Simulation summary

Crystal  Case  Functional  Remark  Result
amorphous ZnSnO3  interstitial Cu, mean over sites  HSE06  this method failed its lab check; a learned potential made the glass  transition level above valence band (+3/+2) 0.24 eV; transition level below conduction band (+3/+2) 2.27 eV; transition level above valence band (+2/+1) 2.13 eV; transition level below conduction band (+2/+1) 0.37 eV
glassy Ag24Si10Sb13Se53  -  r2SCAN+rVV10  a learned potential made the glass  mean Born charge (Ag) 1.14 e; mean Born charge (Sb) 3.41 e; mean Born charge (Se) -1.84 e; mean Born charge (Si) 2.62 e
glassy Si0.74La0.16Ta0.1O1.09N0.587  -  HSE06  a learned potential made the glass  calculated gap with tail states 4.195 eV
glassy (SiO2)0.83(B2O3)0.135(P2O5)0.035  -  r2SCAN with HSE06's shift  a learned potential made the glass  calculated Tauc gap 8.108 eV; refractive index at 633 nm 1.467
glassy (In2O3)0.538(WO3)0.246(ZnO)0.215  -  r2SCAN  a learned potential made the glass  static dielectric constant 17.028
amorphous Si68Al23Ca9 oxide  -  r2SCAN with HSE06's shift  a learned potential made the glass  calculated Tauc gap 6.864 eV; refractive index at 633 nm 1.540
glassy Si0.85Al0.15O0.77N0.77  -  r2SCAN+rVV10  a learned potential made the glass; this method failed its lab check; its conductivities tend to be low  Allen-Feldman thermal conductivity (100 K) 0.464 W/(m K); Allen-Feldman thermal conductivity (150 K) 0.727 W/(m K); Allen-Feldman thermal conductivity (200 K) 0.926 W/(m K); Allen-Feldman thermal conductivity (250 K) 1.08 W/(m K); Allen-Feldman thermal conductivity (400 K) 1.34 W/(m K); Allen-Feldman thermal conductivity (500 K) 1.44 W/(m K)
glassy Si0.72Al0.28O0.726N0.756  -  r2SCAN+rVV10  a learned potential made the glass  electronic dielectric constant 3.29; static dielectric constant 7.33
glassy (ZrO2)0.802(Ta2O5)0.198  -  r2SCAN+rVV10  a learned potential made the glass  mean Born charge (O) -2.55 e; mean Born charge (Ta) 6.01 e; mean Born charge (Zr) 5.31 e
amorphous Sn59In36Zn5 oxide  -  r2SCAN+rVV10  a learned potential made the glass  density 6.635 g/cm³; Young's modulus 114.879 GPa; mean coordination of the cations 5.745; mean bond length 2.097 Å; formation energy -1.757 eV/atom
amorphous C57B35Si8 at 2.946 g/cm³  -  r2SCAN+rVV10  a learned potential made the glass; the glass is under strong stress  mean Born charge (B) 1.17 e; mean Born charge (C) -1.11 e; mean Born charge (Si) 2.78 e
glassy B50Si50 (2.318 g/cc)  -  r2SCAN+rVV10  a learned potential made the glass  harmonic heat capacity (500 K) 1.09 J/(g K); harmonic heat capacity (600 K) 1.14 J/(g K)